- LaPt₅As (No. 123): DFT-PBEsol ΔHf -0.57 eV/atom
- RuPtCu₂Al₂ (No. 42): DFT-PBEsol ΔHf -0.10 eV/atom
- Ge₅Si₂C₇ (No. 160): rev-vdW-DF2 ΔHf 0.55 eV/atom
- MnFe₂ (No. 63): MACE-MPA-0 (machine-learned potential) ΔHf 0.03 eV/atom
- Pb₂HfNbO₆ (No. 225): DFT-PBEsol ΔHf -2.28 eV/atom
- Cs4RbAuO2Te (P4/mmm): rSCAN (remark: doubtful: it includes the strain energy of another functional's geometry) ΔHf -1.15 eV/atom
- InScBrI₃ (No. 1): optB88-vdW (remark: doubtful: it includes the strain energy of another functional's geometry) ΔHf -1.58 eV/atom
- Cu₄PdSn (No. 5): DFT (LDA) (remark: doubtful: it includes the strain energy of another functional's geometry) ΔHf -0.09 eV/atom